With HSE06 on r2SCAN geometries, we obtain for an H atom (neighbours Ga at 1.53 Å (which has 3 O); nearest O at 2.33 and 2.36 Å) at an O vacancy holding one H (charge 0; as H on metal; the missing O was bonded to 2 In and 2 Ga; nearest metals Ga at 2.0 Å, In at 2.1 Å, Ga at 2.2 Å, In at 2.2 Å and Zn at 3.4 Å) in amorphous InGaZnO_x (In/Ga/Zn molar ratio 2/3/1) (remark: not checked against measurements; a learned potential made the glass; it may ionize in a larger cell; this form is never the stable one in HSE06) an isotropic ¹H hyperfine coupling of 57.6 MHz, a principal ¹H hyperfine value (smallest in size) of 54.3 MHz, a principal ¹H hyperfine value (middle in size) of 56.4 MHz and a principal ¹H hyperfine value (largest in size) of 62.1 MHz.